Simulation summary

[DFT-r2SCAN] monoclinic Sr2Pd6AuSb [C2/m]: magnitude of the Au quadrupole coupling constant = 496 MHz, highest NQR transition frequency for Au = 250 MHz
[DFT-r2SCAN] orthorhombic CaIrPt [Imma]: magnitude of the Ir quadrupole coupling constant = 351 MHz, highest NQR transition frequency for Ir = 176 MHz, V_zz at the Pt nucleus = -26.2 ×10²¹ V/m², η of the EFG at Pt = 0.13
[DFT-r2SCAN] LiHgZn2F8 [Cmmm]: magnitude of the Hg quadrupole coupling constant = 147 MHz, highest NQR transition frequency for Hg = 84.0 MHz
[DFT-r2SCAN] hexagonal Ca3EuPt2Si6 [P6/mmm]: magnitude of the Eu quadrupole coupling constant = 2.18 MHz, highest NQR transition frequency for Eu = 0.653 MHz, V_zz at the Pt nucleus = 51.7 ×10²¹ V/m², η of the EFG at Pt = 0.00, η of the EFG at Si = 0.01
[DFT-r2SCAN] tetragonal Ba2AuGa7 [P-4m2]: magnitude of the Au quadrupole coupling constant = 120 MHz, highest NQR transition frequency for Au = 59.8 MHz
[DFT-r2SCAN] monoclinic LaHgO2Cl [P2_1/m]: magnitude of the Hg quadrupole coupling constant = 610 MHz, highest NQR transition frequency for Hg = 306 MHz
[DFT-r2SCAN] orthorhombic Hf3Co2Ir [Cmmm]: magnitude of the Ir quadrupole coupling constant = 336 MHz, highest NQR transition frequency for Ir = 169 MHz
[DFT-r2SCAN] Pd2AuIn2 [P4/mbm]: magnitude of the Au quadrupole coupling constant = 224 MHz, highest NQR transition frequency for Au = 112 MHz
[DFT-r2SCAN] orthorhombic LaAuSi2 [Cmcm]: magnitude of the Au quadrupole coupling constant = 134 MHz, highest NQR transition frequency for Au = 69.3 MHz
[DFT-r2SCAN] monoclinic ZrAu2Zn6 [C2/m]: magnitude of the Au quadrupole coupling constant = 175 MHz, highest NQR transition frequency for Au = 95.9 MHz
[DFT-r2SCAN] La2Rh3IrGa4 [P-4m2]: magnitude of the Ir quadrupole coupling constant = 180 MHz, highest NQR transition frequency for Ir = 90.0 MHz
[DFT-r2SCAN] hexagonal Ca3IrN3 [P6_3/m]: magnitude of the Ir quadrupole coupling constant = 151 MHz, highest NQR transition frequency for Ir = 75.7 MHz
[DFT-r2SCAN] La2Rh3AuSb4 [P-4m2]: magnitude of the Au quadrupole coupling constant = 101 MHz, highest NQR transition frequency for Au = 50.5 MHz
[r2SCAN+rVV10] tetragonal KOsP [P4/nmm]: magnitude of the Os quadrupole coupling constant = 517 MHz, highest NQR transition frequency for Os = 258 MHz
[DFT-r2SCAN] rhombohedral La2Ir3Ge [R-3m]: magnitude of the Ir quadrupole coupling constant = 372 MHz, highest NQR transition frequency for Ir = 201 MHz, V_zz at the Ge nucleus = -0.66 ×10²¹ V/m², magnitude of the Ge quadrupole coupling constant = 3.13 MHz, highest NQR transition frequency for Ge = 0.521 MHz
[DFT-r2SCAN] hexagonal La3IrGa3Ge2 [P-62m]: magnitude of the Ir quadrupole coupling constant = 57.4 MHz, highest NQR transition frequency for Ir = 28.7 MHz
[DFT-r2SCAN] tetragonal PrTiGe [P4/nmm]: magnitude of the Ge quadrupole coupling constant = 15.5 MHz, highest NQR transition frequency for Ge = 2.58 MHz
[DFT-r2SCAN] CrNi14Ir [Amm2]: magnitude of the Ir quadrupole coupling constant = 213 MHz, highest NQR transition frequency for Ir = 107 MHz
[DFT-r2SCAN] Nb2AuGa3 [P63/mmc]: magnitude of the Au quadrupole coupling constant = 84.3 MHz, highest NQR transition frequency for Au = 42.2 MHz
[DFT-r2SCAN] Sr12Pd6In [Im-3]: magnitude of the Pd quadrupole coupling constant = 95.8 MHz, highest NQR transition frequency for Pd = 26.0 MHz
[DFT-r2SCAN] SrIrSn2 [P21/m]: magnitude of the Ir quadrupole coupling constant = 81.4 MHz, highest NQR transition frequency for Ir = 45.4 MHz
[DFT-r2SCAN] orthorhombic Cr2IrB2 [Immm]: magnitude of the Ir quadrupole coupling constant = 338 MHz, highest NQR transition frequency for Ir = 183 MHz, η of the EFG at B = 0.10
[DFT-r2SCAN] trigonal CaBiIrO6 [P-31c]: magnitude of the Bi quadrupole coupling constant = 15.4 MHz, highest NQR transition frequency for Bi = 2.43 MHz, V_zz at the Ir nucleus = -3.00 ×10²¹ V/m², η of the EFG at Ir = 0.55, magnitude of the Ir quadrupole coupling constant = 59.1 MHz, highest NQR transition frequency for Ir = 31.0 MHz
[DFT-r2SCAN] rhombohedral La2PdPt6B [R-3m]: magnitude of the B quadrupole coupling constant = 0.142 MHz